DFT results

With transition-state theory on HSE06-D3(BJ)//r2SCAN+rVV10, we obtain for the reaction O-Hf(NEtMe)3* + H2Se → O-Hf(NEtMe)2(SeH)* + HNEtMe (co-reactant's ligand exchange; following O-H* + Hf(NEtMe)4 → O-Hf(NEtMe)3* + HNEtMe; the grafted Hf is bonded to one O and one OH of the surface) on α-cristobalite SiO2(101) with 4.9 single silanols per nm² (1.63 nm² cell) (remark: r2SCAN+rVV10 missed its lab check on barriers; a lower path may exist) a log10 of the rate constant in s⁻¹ from the adsorbed state at 300 °C of 6.7 and a log10 of the rate constant in s⁻¹ from the adsorbed state at 400 °C of 7.6.

Calculations on the reaction GeCl2(g) + Cl* → GeCl3* (insertion in a surface bond) at a surface Ge atom next to Ge on Si(001)-(2×1)-Cl surface (in-plane supercell area 2.36 nm²) with transition-state theory on rev-vdW-DF2//r2SCAN+rVV10 (remark: not checked against measurements) yield a log10 of the rate constant in s⁻¹ from the adsorbed state at 800 °C of 8.8.

Calculations on the reaction GeH2* → Ge* + H2(g) (elimination from an adsorbed fragment; the group's H leaves with one of its own H atoms) bridging neighbouring atoms of two dimers in one row (Si and Si) on Si(001)-(2×1) with all other surface sites capped by H (in-plane supercell area 2.36 nm²) with transition-state theory on ωB97M-V//r2SCAN+rVV10 (remark: not checked against measurements) yield a log k (base 10, s⁻¹), 400 °C of 0.8, a log k (base 10, s⁻¹), 600 °C of 3.8, a log k (base 10, s⁻¹), 800 °C of 5.7 and a log k (base 10, s⁻¹), 1000 °C of 7.0.

Calculations on the reaction O-H* + O-AlMe(OiPr)* → (O)2Al(OiPr)* + CH4 (later ligand exchange; following O-H* + AlMe2(OiPr) → O-AlMe(OiPr)* + CH4; the grafted Al is bonded to one O and one OH of the surface) on hydroxylated α-Al₂O₃(0001) surface (15.3 bridging OH nm⁻²) (in-plane supercell area 1.37 nm²) with transition-state theory on rev-vdW-DF2//r2SCAN+rVV10 (remark: r2SCAN+rVV10 missed its lab check on barriers) yield a log k (base 10, s⁻¹), 100 °C of 1.1, a log k (base 10, s⁻¹), 200 °C of 3.6, a log k (base 10, s⁻¹), 300 °C of 5.3 and a log k (base 10, s⁻¹), 400 °C of 6.4.

With transition-state theory on HSE06-D3(BJ)//r2SCAN+rVV10, we obtain for the reaction N-H* + SiH3(NiPr2) → N-SiH2(NiPr2)* + H2 (first ligand exchange) on β-Si3N4(0001) with 6.0 NH2 and 6.0 NH per nm² (1.50 nm² cell) (remark: r2SCAN+rVV10 missed its lab check on barriers; a higher saddle may lie on the way) a log10 of the rate constant (s⁻¹) for reaction from the adsorbed state at 100 °C of -5.3, a log10 of the rate constant (s⁻¹) for reaction from the adsorbed state at 200 °C of -1.6, a log10 of the rate constant (s⁻¹) for reaction from the adsorbed state at 300 °C of 0.7 and a log10 of the rate constant (s⁻¹) for reaction from the adsorbed state at 400 °C of 2.4.

With transition-state theory on r2SCAN+rVV10, we obtain for the reaction O-AlEt2* + H2O → O-AlEt(OH)* + C2H6 (co-reactant's ligand exchange; following O-H* + AlEt3 → O-AlEt2* + C2H6; the grafted Al is bonded to one O and one OH of the surface) on amorphous InGaZnO₄ surface with an OH density of 6.9 nm⁻² (in-plane supercell area 1.16 nm²) (remark: this method missed its lab check on barriers; one patch of a glass that a learned potential made; the reference surface relaxed to a lower form) a log10 of the rate constant in s⁻¹ from the adsorbed state at 300 °C of 6.9 and a log10 of the rate constant in s⁻¹ from the adsorbed state at 400 °C of 7.7.

With transition-state theory on HSE06-D3(BJ)//r2SCAN+rVV10, we obtain for the reaction Br* + H* → HBr(g) (recombinative desorption) at an atom of a step's edge and a top atom bonded to it (Si-Br and C-H) on 4H-SiC(000-1) with single-bilayer steps and hydrogen passivation everywhere but the reaction site (in-plane supercell area 2.62 nm²) (remark: r2SCAN+rVV10 missed its lab check on barriers; the products lie above the transition state; the saddle may be that of another motion) a log k (base 10, s⁻¹), 1100 °C of 1.7, a log k (base 10, s⁻¹), 1350 °C of 3.8 and a log k (base 10, s⁻¹), 1600 °C of 5.3.

With transition-state theory on ωB97M-V//r2SCAN+rVV10, we obtain for the ligand transfer O* + NbF5 → O-NbF4* + F*, which hands F to a top Ti atom (originally bonded to 5 O) on bare anatase TiO2(101) (1.55 nm² cell) (remark: not checked against measurements; a higher saddle may lie on the way) a log10 of the rate constant (s⁻¹) from the adsorbed state at 150 °C of 6.9, a log10 of the rate constant (s⁻¹) from the adsorbed state at 250 °C of 8.0 and a log10 of the rate constant (s⁻¹) from the adsorbed state at 350 °C of 8.7.

Calculations on the reaction Ge (adatom) + In (top layer) → Ge (top layer) + In (adatom) (an adatom's exchange into the top layer) on InN(10-10) clean surface (in-plane supercell area 1.61 nm²) with transition-state theory on rev-vdW-DF2//r2SCAN+rVV10 (remark: not checked against measurements) yield a log k (base 10, s⁻¹), 400 °C of 7.4, a log k (base 10, s⁻¹), 550 °C of 8.3 and a log k (base 10, s⁻¹), 700 °C of 8.9.

Calculations on the etch step *OH + *OH → *O + H2O(g) (H2O forming from OH and a neighbouring OH; once the site has reacted with 2 HBr) on clean amorphous HfO₂ surface (1.19 nm² slab cell) with transition-state theory on HSE06-D3(BJ)//r2SCAN+rVV10 (remark: not checked against measurements; one patch of a glass that a learned potential made; the initial surface may have a lower form; the products lie above the transition state) yield a base-10 logarithm of the rate constant over the barrier, in s⁻¹, at 25 °C of -7.6, a base-10 logarithm of the rate constant over the barrier, in s⁻¹, at 250 °C of 1.2 and a base-10 logarithm of the rate constant over the barrier, in s⁻¹, at 600 °C of 5.9.